crystal	system	functional	remark	result
a parallel bilayer of MgBr2 on SnSe2 in AbC AbC stacking	sites lettered from the bottom, anions in capitals, strained to a common lattice	rev-vdW-DF2	not checked against measurements; sensitive to the choice of valence shells	interlayer spacing between the facing atomic planes 3.208 Å
gaseous SiH3(Me-amd)	name: (N,N'-dimethylacetamidinato)silane	G0W0@ωB97X-D3(BJ)//ωB97X-D3(BJ)	-	binding energy of occupied level 1 (counted from the highest, with levels of like energy grouped) 8.5 eV; binding energy of occupied level 2 (counted from the highest, with levels of like energy grouped) 9.4 eV; binding energy of occupied level 3 (counted from the highest, with levels of like energy grouped) 11.3 eV; binding energy of occupied level 4 (counted from the highest, with levels of like energy grouped) 11.8 eV; binding energy of occupied level 5 (counted from the highest, with levels of like energy grouped) 12.7 eV; binding energy of occupied level 6 (counted from the highest, with levels of like energy grouped) 12.7 eV
a Ge vacancy near the interface of SiO2 on Si0.5Ge0.5(001) strained to Si	4.9 Å into the Si0.5Ge0.5 from interface 1, at a site bonded to 2 Ge + 2 Si, Fermi level at the VBM of Si0.5Ge0.5, against Ge	DFT-HSE06	one site in one model; not checked against measurements	formation energy (charge +1) 3.87 eV; formation energy (charge 0) 3.49 eV; formation energy (charge -1) 3.55 eV
zinc substituting for aluminum near the interface of amorphous Al2O3 on amorphous InGa3Zn2O8	0.2 Å from interface 1 in a-InGa3Zn2O8, coordinated by 5 O	DFT-HSE06	one site in one model; involves a charge at which the stack's own anions bond to each other; this method missed its lab check	transition level above valence band of amorphous InGa3Zn2O8 (+1/-1) 1.04 eV; transition level below conduction band of amorphous InGa3Zn2O8 (+1/-1) 1.82 eV; transition level above valence band of amorphous Al2O3 (+1/-1) 0.78 eV; transition level below conduction band of amorphous Al2O3 (+1/-1) 4.66 eV
amorphous InGaO_x (In/Ga = 1/2)	O atom (bonded to 1 In and 2 Ga; 3.18 Å from the defect) at interstitial H (charge -1; as H on metal; nearest metals In at 1.8 Å, Ga at 1.9 Å, Ga at 2.6 Å, In at 2.7 Å and Ga at 3.2 Å)	LAK on r2SCAN geometries	such values missed their lab check; a learned potential made the glass; usually not the lowest form at this charge	quadrupole coupling C_Q of ¹⁷O 4.42 MHz
freestanding (100)-oriented ZrO2 thin film 6 cation layers thick, cut from the ferroelectric orthorhombic Pca2_1 phase	Ps ∥ c, clean 1×2 surface supercell, 1 La_Zr and 1 F_O per 51 Å² cell, placed in the surface cation layer	r2SCAN on r2SCAN+rVV10 geometries	not checked against measurements; the doped film is only metastable	solution energy (taking up hexagonal La2O3 and HF and giving off monoclinic ZrO2 and H2O) -2.358 eV per La; change on doping in the vacuum-level step (face near the dopants minus far face) -0.78 eV
the reaction H2O* → OH* + H* on Mo(321) precovered with 1.2 PhEt per nm²	1.67 nm² cell, PhEt: ethylbenzene	r2SCAN+rVV10//rev-vdW-DF2	the same calculation in rev-vdW-DF2 missed its lab check on clean surfaces' barriers	activation barrier from the adsorbed reactant 0.44 eV; reverse activation barrier from the separately adsorbed products 2.39 eV
cyclo[CH(Si)CHCHCHCH] adsorbed on Si-terminated Mo5Si3(110)	-	rev-vdW-DF2	this method missed its lab check; some starts fell apart, so it may be short-lived	formation energy (against SiH4(g), CH4(g) and H2(g)) 4.70 eV